rev-vdW-DF2 run on Al(CH3)3 adsorbate on the Al termination of RuAl(100) with an existing PF3 adlayer (1.9 PF3 nm⁻²), 1.07 nm² surface supercell (remark: an adsorbed state may be short-lived) finished: d_min(Al_ads-Al_surf) = 2.62 Å, nearest surface Ru distance from adsorbate Al = 2.64 Å, nearest surface Al distance from adsorbate C = 2.18 Å, longest aluminum-carbon bond length in the adsorbate = 2.20 Å
rev-vdW-DF2 run on Al(CH3)/RhAl(110) adsorption system (Al/Rh-terminated, 15.8 Al/nm² preadsorbed), 1.01 nm² surface supercell (remark: the surface itself rearranges) finished: d_min(Al_ads-Al_surf) = 2.60 Å, Al-C bond length of the adsorbed species = 1.97 Å, C-H bond length of the adsorbed species = 1.10 Å